DFT results

compound	symmetry	system	theory	result
orthorhombic SrCo2Ga5	Immm, #71	-	DFT (r2SCAN)	shear modulus 43 GPa; modulus of elasticity in tension 105 GPa
Ti13Se8S18	P-3m1	(0001) surface	r2SCAN+rVV10	electron work function 6.3 eV
MgMn2Fe4Sn6	Cmmm	-	DFT (r2SCAN)	heat of formation 0.0 eV per atom
tetragonal Ni5AlGe (102)	P4/mmm, #123	-	DFT (r2SCAN)	electron work function 4.5 eV
tetragonal ThSb3N	P4/nmm, #129	-	r2SCAN+rVV10	calculated band-gap energy 0.0 eV
hexagonal NiWN2 (11-24)	P63/mmc, #194	-	DFT (r2SCAN)	electron work function 4.6 eV
trigonal Zr7Se8S6	P-3, #147	-	r2SCAN+rVV10	heat of formation -1.6 eV per atom
monoclinic Bi2(SO4)2(S2O3)	Cc, #9	-	DFT (r2SCAN)	heat of formation -1.3 eV per atom